Crystal	Space group	System	Theory	Remark	Result
monoclinic gallium sesquioxide	-	substitutional phosphorus impurity at the oxygen site, O site type: 3 × Ga at mean 1.91 Å, spin polarization 1 μB at q = +2 and 0 μB at q = +1, metastable minimum used for q = +1	DD-r2SCAN	one charge is never the lowest (negative U); the host also self-traps holes; such values missed their lab check	vertical emission energy for radiative capture of a hole by the defect in charge state +1 1.64 eV; vertical excitation energy from the VBM to the defect level, initial charge state +2 4.15 eV
reaction ZrCl* + H* → Zr* + HCl* on Al-terminated D023-ZrAl3(110)	-	-	RPBE//rev-vdW-DF2	a lower minimum lies just before the saddle; no saddle was found on the path; the top lies below the separated reactants or products	energy barrier of the proposed pathway from the isolated adsorbed reactants 2.51 eV
pristine TiN (100) facet	-	Cl atom (in Cl3Ti; bonded to Ti, and to Ti of the surface; one of 3 alike) of the adsorbed product of the step TiCl4 → TiCl3* + Cl*, coverage 0.86 × 10¹⁴ cm⁻²	r2SCAN+rVV10	not fully relaxed in its magnetic state; the product may have lower forms	Cl–Ti bond length 2.31 angstrom; interatomic distance of the Cl-Ti bond (adsorbate to substrate) 2.59 angstrom; z coordinate relative to the highest non-hydrogen atom of the slab without adsorbate 2.5 angstrom
MgZnSe₂	P-4m2, No. 115	chlorine interstitial defect, ordered alloy	r2SCAN+rVV10	the guest may have taken a host atom's site	Bader charge on Cl for defect charge state q = +1 -0.83 e
Ga_Al point defect close to the interface of amorphous Al₂O₃ on amorphous In₃GaZn₂O₈	-	4-coordinated site (all O) in amorphous Al₂O₃, 1.2 Å away from interface 2	r²SCAN	one site in one model; shallow levels aren't counted	charge state stable throughout the band gap of amorphous In₃GaZn₂O₈ 0.00 e
initially bare cubic TaN(100), then modified (added Cl: 7.8 per nm²)	-	recoil ejection of Cl from the surface, 4.227 eV primary knock-on atom Cl in the topmost position, 1 Cl–Ta bond to the slab, directed along the normal toward vacuum, 0.77 nm² cell, 0 K, one simulation	r2SCAN molecular dynamics	-	chlorine height increase Δh at 13.02 fs 0.59 angstrom; chlorine height increase Δh at 24.98 fs 1.03 angstrom; chlorine height increase Δh at 41.73 fs 1.52 angstrom; chlorine height increase Δh at 64.18 fs 2.03 angstrom; chlorine height increase Δh at 89.45 fs 2.52 angstrom
TaSi2	P6222	Sn on Si's site	optB86b-vdW on r2SCAN geometries	not checked against measurements	solution energy of Sn relative to bulk Sn and bulk Si 1.68 eV
SiO₂ on Si₀.₅Ge₀.₅(001) with the in-plane lattice parameter of the Si₀.₅Ge₀.₅ fixed to that of Si	-	Si dangling bond (backed by two Si and one Ge, a centre of the Pb family) near the interface, 0.9 Å into the Si0.5Ge0.5 from interface 1, total charge 0, reaction: Si• + HCl → Si-Cl + H	r2SCAN+rVV10 + transition-state theory with a kT/h prefactor	one path at one site in one model; a route with other bond changes is lower; the released atom ends up bonded, not free; not checked against measurements	log10 k_f (k_f in s⁻¹, ZPE-corrected) at 125 °C 7.1; log10 k_f (k_f in s⁻¹, ZPE-corrected) at 400 °C 9.7
reaction Ni(dmap)2* → Ni(CH3N(CH3)CHCH(CH3)O)(dmap)* + H* on Ni/Si-terminated NiSi(111) precovered with 1.3 dmap per nm²	-	1.54 nm² cell, dmap: 1-dimethylamino-2-propoxide	harmonic transition-state theory on r2SCAN+rVV10//rev-vdW-DF2	the same calculation in rev-vdW-DF2 missed its lab check on clean surfaces' barriers; may be too fast, as any rise to the separated fragments isn't counted; further bonds break past the saddle	log₁₀ of the forward rate constant k_f (s⁻¹) at 200 °C -4.0; log₁₀ of the forward rate constant k_f (s⁻¹) at 300 °C -0.9; log₁₀ of the forward rate constant k_f (s⁻¹) at 400 °C 1.3; log₁₀ of the reaction probability per gas-surface collision at 300 °C, without blocking by the layer 0.0
dissociation of adsorbed OH into H* and O* on Ru(10-15) at an O precoverage of 8.9 nm⁻²	-	surface cell area 1.35 nm²	harmonic transition-state theory on rev-vdW-DF2	this method missed its lab check on clean surfaces' barriers; the layer rearranges into a higher form than its reference, and a lower one may exist; the barrier may be too high, as the path starts above the reactants' lowest state; the search may have missed a lower arrangement of the layer	base-10 logarithm of the per-site reverse rate constant in s⁻¹ at 300 °C and unit coverages 7.7
the reaction Co(CH3CH(CH2)CH3)(tmeda)Cl* + H* → Co(tmeda)Cl* + CH3CH(CH3)CH3* on Al/Co-terminated CoAl(110)	-	tmeda: tetramethylethylenediamine	harmonic transition-state theory on rev-vdW-DF2	this method missed its lab check on barriers; the program warned about an electronic state; the barrier may be far too high, as the path may not begin at the reactant's lowest pose; the path may not begin at the reactant's pose	base-10 logarithm of the per-site reverse rate constant in s⁻¹ at 300 °C and unit coverages 1.0
theta-aluminum(III) oxide	-	complex formed by a vacancy on the oxygen sublattice and a substitutional silicon impurity at the aluminum site, charge 0, spin 1/2, on the Al site with 4 O at a mean 1.77 Å and the O site with 3 Al at a mean 1.79 Å, about C1 symmetry, nucleus: Al with 5 O at 1.87 to 2.04 Å, with the most spin	PBEsol on HSE06 geometries	the isotropic part lacks core polarization	isotropic hyperfine parameter a for ²⁷Al 533 MHz; axial part b of the aluminum-27 hyperfine interaction (A∥ = A_iso + 2b) 20.1 MHz
Ti(N(CH3)2)2Cl2 adsorbed on Si-terminated C54-TiSi2(111) precovered with 17.6 Ti per nm²	-	surface cell area 1.36 nm²	r2SCAN+rVV10//rev-vdW-DF2	the same calculation in rev-vdW-DF2 missed its lab check on clean surfaces; the program warned about an electronic state; an adsorbed state may be short-lived; it may split as it lands	E_ads (negative if bound) -4.81 eV; ΔE_ads relative to the clean surface (positive = weaker adsorption) -2.96 eV
Si(100)-(2×1):H with one H per dimer atom	-	etch step Br2(g) → Br (on a further Si) + Br (on a further Si), with the surface's Si-Si parted, and Si-H formed (the first reaction of Br2 near the Si-Si back bond of (*Si)SiBr3; once the site has reacted with 2 HBr), 1.18 nm² surface cell	r2SCAN+rVV10	its k-points omit Γ, so the gap may be too wide	slab valence band maximum (VBM) including surface states, relative to vacuum, before reaction -5.54 eV; pre-reaction lowest unoccupied energy level of the slab with respect to vacuum -3.74 eV
planar-constrained hexagonal h-AlN with 12.5% of the cations replaced by Li and 25% by Si	-	0 GPa, Al₃₀Si₁₂Li₆N₄₈ quasirandom supercell, single configuration	HSE06 on r2SCAN+rVV10 geometries	this method missed its lab check	calculated E_g (counting any defect levels) 3.74 eV
baddeleyite-type hafnium(IV) oxide	-	complex formed by an oxygen interstitial and a hydrogen interstitial defect, net magnetization 1 μB (q = +2), 0 μB (q = +1), metastable geometry for q = +1	HSE06	the pair isn't bound at some charges; one charge is only metastable; such values missed their lab check	E(q = +1, R_eq of q = +2) − E(q = +1, R_eq of q = +1) 1.66 eV